LDA predicts that Pb2AsI in Amm2 has a volume of 30.5 Å^3/atom. PBEsol gives Pb2TiSnO6 in I4mm a hole effective mass (harmonic mean over directions) of 0.615 m0.